Computed values

Crystal; System; Functional; Remark; log k upper limit (base 10, k in s⁻¹) for total one-step unimolecular decomposition at 100 °C; log k upper limit (base 10, k in s⁻¹) for total one-step unimolecular decomposition at 200 °C; log k upper limit (base 10, k in s⁻¹) for total one-step unimolecular decomposition at 300 °C; log k upper limit (base 10, k in s⁻¹) for total one-step unimolecular decomposition at 400 °C; T(k_tot,upper = 0.01 s⁻¹) for one-step unimolecular decomposition [°C]
gaseous AlCpCl2; 10 Pa in 100 Pa of N2; unimolecular rate theory on r2SCAN-D4//PBE0-D3(BJ); the same calculation in ωB97M-V missed its lab check on main-group rates; -25.4; -16.0; -9.9; -5.6; 515
gaseous Ru(dmbd)(CO)3; 10 Pa in 100 Pa of N2, dmbd: 2,3-dimethylbutadiene; unimolecular rate theory on PBE0-D3(BJ); the same calculation in ωB97M-V missed its lab check on main-group rates; -6.7; -1.4; 2.1; 4.5; 185
gaseous Al(Me-amd)(CH3)2; 10 Pa in 100 Pa of N2, Me-amd: N,N'-dimethylacetamidinate; unimolecular rate theory on PBE0-D3(BJ); the same calculation in ωB97M-V missed its lab check on main-group rates; -21.2; -13.7; -8.9; -5.3; 515
gaseous CHCCHCHCHO; 10 Pa in N₂ diluent (100 Pa); unimolecular rate theory on CCSD(T)//PBE0-D3(BJ); "the same calculation in ωB97M-V missed its lab check on main-group rates; faster routes may be missing"; -32.8; -22.2; -15.3; -10.5; 690